CaO<sub>11</sub>P<sub>2</sub>Ta<sub>2</sub> [C2/c, no. 15]; r²SCAN; average volume of calcium atoms by Bader partitioning 11.7 Å³; average volume of tantalum atoms by Bader partitioning 9.0 Å³; average volume of phosphorus atoms by Bader partitioning 2.8 Å³; average volume of oxygen atoms by Bader partitioning 15.6 Å³
B<sub>6</sub>Nb<sub>4</sub>Ti [Cmmm, no. 65]; r²SCAN; ω<sub>p</sub> 4.16 eV; Fermi velocity v<sub>F</sub> (rms) 5.93 ×10⁵ m/s; product of resistivity and mean free path 17.7 ×10⁻¹⁶ Ω m²; minimum plasma frequency 4.00 eV; ω<sub>p</sub>,max 4.46 eV; product of bulk resistivity and mean free path (ρ<sub>0λ</sub>) along the optimal axis 15.5 ×10⁻¹⁶ Ω m²
CaCuSn [P-6m2]; r²SCAN; abs. cross section per particle volume (small sphere in water, 400–700 nm) 21 μm²/μm³; abs. cross section per particle volume (small sphere in water, 700–1350 nm) 5.2 μm²/μm³
CoMnTe<sub>2</sub> [P-4m2, no. 115]; r2SCAN+rVV10; shear modulus G 16.2 GPa; elastic modulus 38.5 GPa; Poisson ratio (ν) 0.19; density ρ 6.04 g/cm^3; K 20.0 GPa; universal elastic anisotropy index 0.43
Au<sub>2</sub>La<sub>6</sub>Ru [P2<sub>1</sub>/c, no. 14]; r²SCAN; ruthenium electric field gradient (V<sub>zz</sub>) 2.77 ×10²¹ V/m²; ruthenium electric field gradient (EFG) asymmetry parameter 0.87; magnitude of the Ru quadrupole coupling constant 30.8 MHz; highest pure quadrupole resonance frequency of ruthenium 8.31 MHz
BiRhY [P-62m, no. 189]; r²SCAN; average volume of yttrium atoms by Bader partitioning 15.7 Å³; average volume of rhodium atoms by Bader partitioning 24.0 Å³; average volume of bismuth atoms by Bader partitioning 27.0 Å³
Ga<sub>3</sub>La<sub>10</sub>Te<sub>3</sub> [P-62m, no. 189]; r²SCAN; La 5d electron count per atom (filled states) 2.2; centroid of the occupied La 5d PDOS (E<sub>F</sub> = 0) -1.46 eV; La 4f electron count per atom (filled states) 0.1; centroid of the occupied La 4f PDOS (E<sub>F</sub> = 0) -1.17 eV; Ga 4s electron count per atom (filled states) 1.2; centroid of the occupied Ga 4s PDOS (E<sub>F</sub> = 0) -5.52 eV
LaY2Pd2Al7 [R-3m]; r²SCAN; D(E<sub>F</sub>) 0.44 per eV per atom
Ir<sub>3</sub>Rh<sub>3</sub>Zr<sub>2</sub> [Pmmm, no. 47]; r²SCAN; D(E<sub>F</sub>) 0.70 per eV per atom
Au<sub>4</sub>GeSn<sub>3</sub>Sr<sub>2</sub> [P-4m2, no. 115]; r²SCAN; D(E<sub>F</sub>) 0.36 per eV per atom
AsBaS<sub>3</sub> [Pna2<sub>1</sub>, no. 33]; r2SCAN+rVV10; D(E<sub>F</sub>) 0.16 per eV per atom
AgScSrTe<sub>3</sub> [Cmcm, no. 63]; r2SCAN+rVV10; average volume of silver atoms by Bader partitioning 21.2 Å³; average volume of strontium atoms by Bader partitioning 20.4 Å³; average volume of scandium atoms by Bader partitioning 12.3 Å³; average volume of tellurium atoms by Bader partitioning 39.6 Å³